DFT results

ordered Cd₀.₅Hg₀.₅BeTe₂ (P3m1) by r²SCAN (remark: without LO-TO splitting) → highest optical phonon frequency at Γ 479 cm-1
ordered Cd₀.₅Zn₀.₅Te (Pmm2), biaxially strained by +2% in the (001) plane, cell otherwise fixed by r²SCAN (remark: without LO-TO splitting) → highest optical phonon frequency at Γ 178 cm-1
PbHg₂ZnS₄ (I4̄2m) by HSE06 (remark: without LO-TO splitting) → highest optical phonon frequency at Γ 296 cm-1
TaTiSn₂C₄ (P3m1) by PET-OMat-S (machine-learned potential) (remark: without LO-TO splitting) → highest optical phonon frequency at Γ 647 cm-1
LaLuScMg3 (I4/mmm) by PBEsol (remark: without LO-TO splitting) → highest optical phonon frequency at Γ 239 cm-1
3R-NbSe₂, uniaxially strained by -1.5% along [112̄0], zero transverse strain by GFN1-xTB (tight binding) (remark: doubtful: it relaxed to a cell whose proportions differ from the given one's by over 8%; without LO-TO splitting) → highest optical phonon frequency at Γ 275 cm-1
HfIrCuAl (F4̄3m) by MACE-MPA-0 (machine-learned potential) (remark: without LO-TO splitting) → highest optical phonon frequency at Γ 251 cm-1
InSbS₃ (Pmn2₁) by rVV10 (remark: without LO-TO splitting) → highest optical phonon frequency at Γ 317 cm-1
ordered GaAs₀.₅Sb₀.₅ (P3m1) by r²SCAN (remark: without LO-TO splitting) → highest optical phonon frequency at Γ 256 cm-1
GeVTe₃ (R3̄), in the GeCrTe₃ lattice by rVV10 (remark: without LO-TO splitting) → highest optical phonon frequency at Γ 265 cm-1
LiTaN₂ (I4̄2d) by vdW-DF-cx (remark: without LO-TO splitting) → highest optical phonon frequency at Γ 917 cm-1
HfZrMoRh (P4mm) by SevenNet-0 (machine-learned potential) (remark: without LO-TO splitting) → highest optical phonon frequency at Γ 168 cm-1
Ga₂AlBAs₄ (P3m1), in the Ga₂AlBP₄ lattice by r²SCAN (remark: without LO-TO splitting) → highest optical phonon frequency at Γ 684 cm-1
Al₃BP₃Sb (Pmm2) by PET-OMat-S (machine-learned potential) (remark: without LO-TO splitting) → highest optical phonon frequency at Γ 597 cm-1
PbSe₂ (Pa3̄), biaxial ε∥ = -1.2%, (111) plane by PBEsol (remark: without LO-TO splitting) → highest optical phonon frequency at Γ 265 cm-1
MgAg₂SiTe₄ (I4̄) by PET-OMat-S (machine-learned potential) (remark: without LO-TO splitting) → highest optical phonon frequency at Γ 327 cm-1